An atomically thin sheet of MoTe2 (molybdenum ditelluride) was studied in GLLB-SC, where its calculated smallest direct gap equals 1.545 eV.

Within r2SCAN meta-GGA, CoPd2Ni2 [R3m] (remark: doubtful: it includes the strain energy of another functional's geometry) is found to have a formation energy of 0.08 eV/atom.

Within PET-MAD-S 1.6 (machine-learned potential), Ga3PAsSb [Cm] is found to have a formation energy of -0.37 eV/atom.

An atomically thin sheet of SnSb2Te4 (two layers, parallel, Te over a deeper Te) was studied in rev-vdW-DF2, where its calculated band gap equals 0.34 eV.

Within DFT-LDA, cubic perovskite MgAgF3 [Pm-3m] is found to have an electron effective mass of 0.43 m_e.

A sheet of BiSbS3 was studied in HSEsol, where its calculated band gap equals 1.36 eV.

Within DFT (PBEsol), ordered Al0.5Ga0.5P [P-4m2] (3 + 3 superlattice) is found to have a hole mass (harmonic mean over directions) of 0.285 m_e.

Within HSE06@PBE, an atomically thin sheet of Sb2SeTe2 (two layers, parallel, Se over a deeper Te) is found to have a calculated smallest direct gap of 0.637 eV.

Within AM05, Fe2PdPtNi4 [Pmm2] (1 + 1 superlattice) (remark: doubtful: it includes the strain energy of another functional's geometry) is found to have a formation energy of -0.09 eV/atom.

Within MACE-MPA-0 (machine-learned potential), PtAu [Cmme] (2 + 2 superlattice) is found to have a volume of 17.0 Å³/atom.

An atomically thin sheet of ordered In0.5Ga0.5S (two layers, parallel, S over a hollow) was studied in DFT-LDA (remark: doubtful), where its electron affinity equals 5.11 eV.

Within DFT (PBEsol), TiPtSe2Te2 [P3m1] (2 + 2 superlattice) is found to have a density of 7.855 g/cm³, a mean distance to the nearest neighbour of 2.604 Å, a lattice constant a of 3.775 Å, a lattice constant c of 22.48 Å, a mean distance from Pt to its 6 nearest neighbours of 2.579 Å and a mean distance from Ti to its 6 nearest neighbours of 2.681 Å.